Calculated properties

Crystal & Space group & Functional & Result \\
\hline
Nb4GeC2 & Cmcm & r2SCAN meta-GGA & B$_{0}$ 233 GPa \\
ordered MgSe$_{0.2}$S$_{0.8}$ & I4/mmm & derived from AMSET without the carriers' screening of phonons (r²SCAN's bands fitted to HSE06's, with spin-orbit coupling), and from the phonons' Boltzmann equation (r²SCAN+rVV10) & maximum n-type thermoelectric figure of merit at 600 K (κ$_{L}$ scaled from 300 K) 0.078 \\
Nb$_{3}$TiC$_{4}$ & Cmmm & r²SCAN with the coupling to phonons & electronic heat capacity coefficient calculated with r2SCAN, after any correction for spin-orbit interaction 11.27 mJ/(mol K²) \\
SnTiO$_{4}$ & I4$_{1}$md & r2SCAN meta-GGA & high-frequency dielectric constant ε$_{∞}$ (r2SCAN) 5.36 \\
GaKTe$_{2}$ & I-42d & r2SCAN meta-GGA & high-frequency dielectric constant ε$_{∞}$ (r2SCAN) 6.00 \\
GaHg$_{2}$CuS$_{4}$ & I-42m & r²SCAN+rVV10 & B$_{0}$ 73 GPa \\
Y$_{6}$PoO$_{12}$ & R-3 & r²SCAN+rVV10 & net spin moment 0.00 μ_B/atom \\
Be$_{2}$Ni$_{3}$Si & P-3m1 & Meep, on r²SCAN+rVV10 & wire-grid polarizer extinction ratio at 365 nm 15.3 dB; pass-axis transmittance of the wire grid at 365 nm 64 % \\